With PBE0-D3(BJ)//ωB97X-D3(BJ), we obtain for gaseous FeI (name: iron monoiodide) (remark: not checked against measurements; probably a little low, as the bonds to iodine come out too short) an anion vertical detachment energy of 1.69 eV.